HISS run on near-interfacial V_O defect containing 2 added H atoms, a-HfO₂ on a-InGa₃Zn₂O₈, 2.5 Å from interface 1 on the amorphous InGa₃Zn₂O₈ side (remark: one site in one model; one charge is only metastable; includes a wider rearrangement of the stack; the same calculation in HSE06 missed its lab check) finished: Fermi level above the amorphous InGa₃Zn₂O₈ VBM at which charge states +2 and +1 have equal formation energy = 4.98 eV
r2SCAN run on an O vacancy near the interface of amorphous Al2O3 on amorphous InGa3Zn2O8, 0.7 Å into the amorphous Al2O3 from interface 1 (remark: one site in one model; one charge is only metastable; the same calculation in HSE06 missed its lab check) finished: Fermi level above the amorphous InGa₃Zn₂O₈ VBM at which charge states +1 and 0 have equal formation energy = 2.55 eV